DFT results

## (1 1 -1)-oriented Cu2InAlSe2S2 surface in C2
r²SCAN results
E_surf: 0.46 J/m^2